{"formula": "tungsten molybdenum oxide W3MoO12", "sg": "No. 99", "case": "vanadium dopant on a W site (site 3 of 3), 1 out of 6", "xc": "DFT-PBEsol", "a [Å]": 5.297, "c [Å]": 7.884, "average nearest-neighbor distance at the 5-coordinate dopant site [Å]": 1.835, "volumetric strain based on volume per atom [%]": -0.793}